First-principles data

TM predicts that the (010) surface of MgNiSi (space group Pnma) (7.9 Å film) has a mean density of states in a window of roughly ±0.2 eV centred on E_F of 0.442 states/eV per atom.